DFT results

Calculations on nitrogen at the Σ17 (530) symmetric grain boundary with tilt axis [001] in body-centred cubic molybdenum (interstitial, 1.15 solute atoms per nm²) with r2SCAN yield a shortest N-Mo distance of 2.03 Å, a Bader charge of the N solute of -1.53 e and an expansion normal to the boundary, relative to the clean one of 0.05 Å.